When monoclinic Ge₃Si₃N₈ (space group Pm, no. 6) (uniaxially strained by -2% along [001]) is calculated with PET-OMAD-S+D3(BJ) (machine-learned potential), the energy relative to the unstrained cell is 3.113 meV/atom and the uniaxial stress, positive in tension is -4.386 GPa.

When LuFe2O4 (space group C2/m) (+2% biaxial strain in the (001) plane) is calculated with MACE-MPA-0 (machine-learned potential), the energy relative to the unstrained cell is -0.246 meV/atom and the mean in-plane stress, positive in tension is 2.979 GPa.

We ran CHGNet 0.3.0+D3(BJ) (machine-learned potential) on tetragonal SrHfO₃ (space group P4/mbm, no. 127) (uniaxially strained by -1.5% along [110]) and found that its energy relative to the unstrained cell is 2.434 meV/atom and its uniaxial stress, positive in tension is -3.749 GPa.

When A-La₂O₃ (+0.8% equibiaxial strain in (0001)) is calculated with GGA-PBEsol, the energy relative to the unstrained cell is 1.379 meV/atom and the mean in-plane stress, positive in tension is 1.818 GPa.

We ran GGA-PBEsol on ilmenite CdTiO₃ (space group R3̄, no. 148) (+1% equibiaxial strain in (0001)) and found that its energy relative to the unstrained cell is 2.266 meV/atom and its mean in-plane stress, positive in tension is 3.281 GPa.

When monoclinic YSc₇N₈ (space group P2/m, no. 10) (-1.5% equibiaxial strain in (001)) is calculated with GGA-PBEsol, the energy relative to the unstrained cell is 8.252 meV/atom and the mean in-plane stress, positive in tension is -7.502 GPa.

We ran WC on a two-dimensional (2D) nanosheet of WS₂ (biaxial strain ε_∥ = -0.8%) and found that its energy relative to the unstrained cell is 2.128 meV/atom and its mean in-plane stress, positive in tension is -1.506 N/m.

When trigonal In₃GaTe₂Se₂ (space group P3m1, no. 156) (+1.6% equibiaxial strain in (0001)) is calculated with r2SCAN+D3(BJ), the energy relative to the unstrained cell is 3.555 meV/atom and the mean in-plane stress, positive in tension is 1.142 GPa.

When 2H-AlN (uniaxial ε_[112̄0] = -2.25%, ε_⊥ = 0) is calculated with rev-vdW-DF2, the energy relative to the unstrained cell is 6.550 meV/atom and the uniaxial stress, positive in tension is -8.971 GPa.

We ran rigid-ion Morse (force field) on rhombohedral BaSrO₂ (space group R3̄m, no. 166) (-1.2% equibiaxial strain in (112̄0)) and found that its energy relative to the unstrained cell is 2.009 meV/atom and its mean in-plane stress, positive in tension is -1.465 GPa.

We ran GGA-PBEsol on monoclinic GaAl₃N₄ (space group Cm, no. 8) (-1.2% equibiaxial strain in (001)) and found that its energy relative to the unstrained cell is 3.862 meV/atom and its mean in-plane stress, positive in tension is -4.772 GPa.

We ran SevenNet-l3i5 (machine-learned potential) on monoclinic MgZnAl₄O₈ (space group Cm, no. 8) (+1.5% biaxial (001) strain at constant perpendicular cell length) and found that its energy relative to the unstrained cell is 5.599 meV/atom and its mean in-plane stress, positive in tension is 5.767 GPa.

When In2GaAlO6 (space group P-6m2) (+0.75% uniaxial strain along [0001]) is calculated with GGA-PBEsol, the energy relative to the unstrained cell is 0.362 meV/atom and the uniaxial stress, positive in tension is 1.575 GPa.

We ran GGA-PBE on monoclinic ScGa₂AlO₆ (space group Cm, no. 8) (+0.75% equibiaxial strain in (100)) and found that its energy relative to the unstrained cell is 0.532 meV/atom and its mean in-plane stress, positive in tension is 1.246 GPa.

We ran MACE-MPA-0+D3(BJ) (machine-learned potential) on trigonal GaAlN₂ (space group P3m1, no. 156) (-1.5% equibiaxial strain in (0001)) and found that its energy relative to the unstrained cell is 6.870 meV/atom and its mean in-plane stress, positive in tension is -6.937 GPa.

When tetragonal TiWCo₆ (space group P4/mmm, no. 123) (+2.25% equibiaxial strain in (001)) is calculated with PET-OMat-S (machine-learned potential), the energy relative to the unstrained cell is 10.27 meV/atom and the mean in-plane stress, positive in tension is 6.168 GPa.

When rhombohedral GaAlP₂ (space group R3m, no. 160) (-3% equibiaxial strain in (0001)) is calculated with SevenNet-0 (machine-learned potential), the energy relative to the unstrained cell is 17.96 meV/atom and the mean in-plane stress, positive in tension is -4.754 GPa.

When tetragonal SrPbTi₂O₆ (space group P4/mmm, no. 123) (+2% equibiaxial strain in (001)) is calculated with LDA, the energy relative to the unstrained cell is 10.71 meV/atom and the mean in-plane stress, positive in tension is 7.391 GPa.

We ran GGA-PBEsol on monoclinic InGa₃O₆ (space group Cm, no. 8) (-0.8% equibiaxial strain in (100)) and found that its energy relative to the unstrained cell is 0.743 meV/atom and its mean in-plane stress, positive in tension is -0.843 GPa.

We ran Tersoff (force field) on monoclinic Ge₄Si (space group C2/m, no. 12) (-1.6% equibiaxial strain in (100)) and found that its energy relative to the unstrained cell is 6.520 meV/atom and its mean in-plane stress, positive in tension is -3.033 GPa.

We ran PBE+D3(BJ) on orthorhombic NbWMo₂Se₈ (space group Pmm2, no. 25) (-0.8% equibiaxial strain in (010)) and found that its energy relative to the unstrained cell is 1.894 meV/atom and its mean in-plane stress, positive in tension is -1.802 GPa.

We ran Tersoff (force field) on trigonal Ge₃Si (space group P3m1, no. 156) (+2.4% equibiaxial strain in (0001)) and found that its energy relative to the unstrained cell is 14.60 meV/atom and its mean in-plane stress, positive in tension is 4.254 GPa.

We ran GFN1-xTB (tight binding) on orthorhombic Bi₂Se₃ (space group Pnma, no. 62) (-1.6% equibiaxial strain in (010)) and found that its energy relative to the unstrained cell is 3.966 meV/atom and its mean in-plane stress, positive in tension is -1.602 GPa.

We ran MACE-MPA-0 (machine-learned potential) on tetragonal LaCo₂GeSi (space group I4mm, no. 107) (-1.5% equibiaxial strain in (110)) and found that its energy relative to the unstrained cell is 5.413 meV/atom and its mean in-plane stress, positive in tension is -3.541 GPa.